crystal; symmetry; theory; remark; result
Sr2Ni2GeN; Immm; r²SCAN; -; "volumetric mass density 5.49 g/cm³; formation energy with respect to competing phases 2 meV per atom; E_coh 4.19 eV per atom; total density of states (TDOS) at E_F 0.49 per eV per atom"
rhombohedral Ac2K3O12Ta3; R-3; HSE; -; calculated band gap 4.48 eV
tetragonal AlCo2FeMn4; P4/nmm; r²SCAN; -; "volumetric mass density 6.84 g/cm³; E_coh 4.03 eV per atom; total density of states (TDOS) at E_F 0.29 per eV per atom"
monoclinic Li2MnO4V; Pc; r²SCAN+U; -; "maximum magnetic moment on an individual atom 3.98 Bohr magnetons; saturation magnetic polarisation J_s 0.00 T; min(E_non-FM) − E_FM -19.3 meV per magnetic atom"
trigonal KNi2Te3; P-3m1; r²SCAN; -; average volume per atom 28.3 Å^3/atom
rhombohedral C2N3Ti4U; R-3m; r²SCAN; the magnetic order is undecided; magnetic moment per atom 0.00 Bohr magnetons per atom
NaMnBr3; R3c; r²SCAN+U+rVV10; -; average volume per atom 26.8 Å^3/atom
orthorhombic Fe6Ga6Lu; Immm; r²SCAN; -; "maximum magnetic moment on an individual atom 2.43 Bohr magnetons; saturation magnetic polarisation J_s 0.83 T; Fermi-level spin polarization magnitude 52 %"
CdMnO3; R-3; r²SCAN+rVV10; -; average volume per atom 11.1 Å^3/atom
orthorhombic Pd2Sb; Pnma; r²SCAN; -; E_form -0.39 eV per atom
tetragonal Li2Ni4O8Te; I4/mmm; r²SCAN+U; -; "maximum magnetic moment on an individual atom 1.67 Bohr magnetons; saturation magnetic polarisation J_s 0.00 T; min(E_non-FM) − E_FM -97 meV per magnetic atom"
orthorhombic Ba2BeP2; Ibam; GGA-PBE; -; "volumetric mass density 4.27 g/cm³; E_coh 3.80 eV per atom"
tetragonal Ag3Ba2La2O8; I4/mmm; r²SCAN; -; E_form -2.13 eV per atom
cubic Co3NRh; Pm-3m; GGA-PBE; -; average volume per atom 10.8 Å^3/atom
hexagonal iron mononitride; P63mc; r²SCAN; -; "maximum magnetic moment on an individual atom 3.23 Bohr magnetons; saturation magnetic polarisation J_s 0.00 T; min(E_non-FM) − E_FM -450 meV per magnetic atom"
Co2TeO6; P312; r²SCAN+rVV10; the magnetic order is undecided; "maximum magnetic moment on an individual atom 2.83 Bohr magnetons; saturation magnetic polarisation J_s 0.52 T; Fermi-level spin polarization magnitude 100 %; min(E_non-FM) − E_FM 5 meV per magnetic atom"